Computed values

formula, symmetry, method, remark, result
Mn2Pd4Pt3, No. 12, r2SCAN, -, log moment slope with log volume 0.36; hydrostatic bulk modulus 187 GPa
Ti5Pt4Ga, P4/mmm, r2SCAN, -, log moment slope with log volume 1.05; hydrostatic bulk modulus 183 GPa
ScCo3Ru3P4, No. 187, r2SCAN, -, log moment slope with log volume 4.41; hydrostatic bulk modulus 229 GPa
Ta3Co3N, No. 227, r2SCAN, -, log moment slope with log volume 1.79; hydrostatic bulk modulus 240 GPa
GdPdZn, No. 189, r2SCAN, -, log moment slope with log volume 0.03; hydrostatic bulk modulus 92.7 GPa
CoNi2, P21/m, r2SCAN, -, log moment slope with log volume 0.67; hydrostatic bulk modulus 219 GPa
Sc5Zn4In, No. 123, r2SCAN, -, log moment slope with log volume 0.71; hydrostatic bulk modulus 80.2 GPa
Mn4FeZnN2, P-6m2, r2SCAN, -, log moment slope with log volume 1.07; hydrostatic bulk modulus 106 GPa
Mn3Sb(PO4)4, No. 8, r2SCAN+U, -, log moment slope with log volume 0.06; hydrostatic bulk modulus 36.5 GPa
TmFe4Ge2, No. 136, r2SCAN, 4f moments left out, log moment slope with log volume 0.71; hydrostatic bulk modulus 124 GPa
D03 Fe3Ni, -, r2SCAN, -, log moment slope with log volume 0.40; hydrostatic bulk modulus 188 GPa
La10In3Sn3, No. 189, r2SCAN, -, log moment slope with log volume -1.39; hydrostatic bulk modulus 40.9 GPa
Hf3Mn2Au, P4/mmm, r2SCAN, -, log moment slope with log volume 1.82; hydrostatic bulk modulus 87.8 GPa
La7YCo3, No. 156, r2SCAN, -, log moment slope with log volume 2.91
MnCo2, No. 139, r2SCAN, -, log moment slope with log volume 0.38; hydrostatic bulk modulus 177 GPa
BaLa2FeN4, No. 63, r2SCAN, -, log moment slope with log volume 0.52; hydrostatic bulk modulus 98.3 GPa
Ta4Co3, No. 191, r2SCAN, -, log moment slope with log volume 3.43; hydrostatic bulk modulus 216 GPa
YFe2AsN, Cmcm, r2SCAN, -, log moment slope with log volume 1.01; hydrostatic bulk modulus 133 GPa
ZrCrGe, No. 62, r2SCAN, -, log moment slope with log volume 1.10; hydrostatic bulk modulus 121 GPa
Y2CoRuSi2, P-4m2, r2SCAN, -, log moment slope with log volume 2.62; hydrostatic bulk modulus 105 GPa
MnPd6Sb, No. 123, r2SCAN, -, log moment slope with log volume 0.21; hydrostatic bulk modulus 163 GPa
MnAuZn2, No. 119, r2SCAN, -, log moment slope with log volume 0.41; hydrostatic bulk modulus 113 GPa
FeIrP, F-43m, r2SCAN, -, log moment slope with log volume 2.39; hydrostatic bulk modulus 200 GPa
CrCoRuSi, No. 216, r2SCAN, -, log moment slope with log volume 0.77; hydrostatic bulk modulus 248 GPa